DFT results

* orthorhombic Si2Zr (Cmcm, #63), off-stoichiometric, +0.2 at.% Si: RPBE + dilute-defect thermodynamics (remark: the same calculation in r2SCAN missed its lab check on diffusion in compounds; a lower path may exist) Q_eff ∥ b (300 °C, Si antisite-vacancy pair, formation + migration) 4.80 eV, Q_eff ∥ b (300 °C, Zr antisite-vacancy pair, formation + migration) 8.35 eV, effective Arrhenius activation energy at 300 °C for interstitial diffusion of Zr along [010], defect formation included 10.82 eV
* orthorhombic SiY (Cmcm, #63), off-stoichiometric, +0.2 at.% Si: RPBE + dilute-defect thermodynamics (remark: the same calculation in r2SCAN missed its lab check on diffusion in compounds; a lower path may exist) Q_eff ∥ c (300 °C, Si antisite-vacancy pair, formation + migration) 1.90 eV, effective E_a of diffusion by the divacancy mechanism at 300 °C, c direction, sum of formation and migration energies 4.53 eV, Q_eff (Si interstitial, ∥ c, 300 °C), formation plus migration 2.47 eV
* TiSi (Pnma), 0.2 at.% excess Ti: r²SCAN + dilute-defect thermodynamics (remark: this method missed its lab check on diffusion in compounds; a lower path may exist) Q_eff ∥ c (300 °C, Si antisite-vacancy pair, formation + migration) 13.32 eV
* cubic RuSi (Pm-3m, #221), off-stoichiometric, +0.2 at.% Si: r²SCAN + dilute-defect thermodynamics (remark: this method missed its lab check on diffusion in compounds; may depend on the cell's size) Arrhenius activation energy of Si antisite-vacancy pair diffusion at 300 °C, including defect formation and migration 4.28 eV